Simulation summary

Ni₂Si (Pnma), V_Si–F complex, F coordinated by 10 Ni, vacancy formation energy included, F from HF releasing H₂, removed Si referenced to elemental Si / r²SCAN+rVV10 on rescaled r²SCAN geometries (remark: not checked against measurements) / dissolution energy neglecting zero-point vibrations 3.87 eV / dissolution energy with r2SCAN zero-point correction 3.79 eV
TiSi₂ (Fddd), V_Si–O complex, O with 1 Si and 2 Ti neighbors, incl. Si vacancy formation, μ_O from H₂O with H₂ as product, μ_Si from pure Si / r²SCAN+rVV10 on rescaled r²SCAN geometries (remark: not checked against measurements) / dissolution energy neglecting zero-point vibrations 1.91 eV / dissolution energy with r2SCAN zero-point correction 1.69 eV
additional Sb atom in porous low-k organosilicate (SiCOH) containing two CH3 groups for every three Si, charge state 0, averaged over the lowest-energy site in each cell / r2SCAN meta-GGA (remark: not checked against measurements; the glass is a bond-switching model) / dissolution energy relative to bulk Sb 2.05 eV / insertion energy relative to an isolated Sb atom -0.49 eV
interstitial Ru in amorphous Zr₂Al₂O₇, defect charge -1, EF at mid-gap, mean over cells (lowest-energy site in each) / r²SCAN+rVV10 on r²SCAN geometries (remark: not checked against measurements; a learned potential made the glass) / dissolution energy relative to bulk Ru 4.70 eV / insertion energy relative to an isolated Ru atom -1.97 eV